Crystal  Space group  Case  Theory  Remark  Adsorption energy E_ads of S at the r2SCAN level [eV]
Au2 Ba1 Pd3  Cmmm, orthorhombic  slab: large  DFT (r2SCAN)  −1.77 eV and −2.03 eV on other faces  -2.46
Pd3 S2(10-10) surface  R32, rhombohedral  -  DFT (r2SCAN)  -  -0.163
BaPd2Au3  P6/mmm  -  DFT (r2SCAN)  −1.65 eV on another face  -1.92
B2 Ho1 Rh3(10-10) surface  P6/mmm, hexagonal  slab: large  DFT (r2SCAN)  -  -2.964